DFT results

tetragonal Au₅ZnSn (No. 123) by DFT-r2SCAN → density of states at the Fermi level 0.32 per eV per atom
cubic Y₂PdAl (No. 225) by DFT-r2SCAN → density of states at the Fermi level 0.72 per eV per atom
hexagonal Zr₃Ni₂CuAl₃ (No. 189) by DFT-r2SCAN → density of states at the Fermi level 0.46 per eV per atom
tetragonal SrAg₄In₈ (No. 139) by DFT-r2SCAN → density of states at the Fermi level 0.30 per eV per atom
epsilon-NbN by DFT-r2SCAN → density of states at the Fermi level 0.13 per eV per atom
tetragonal MgNiGe (No. 139) by DFT-r2SCAN → density of states at the Fermi level 0.55 per eV per atom
rhombohedral Au₃InGa₇ (No. 167) by DFT-r2SCAN → density of states at the Fermi level 0.37 per eV per atom
hexagonal Ca₃PtSn₃Bi₂ (No. 189) by r2SCAN+rVV10 → density of states at the Fermi level 0.40 per eV per atom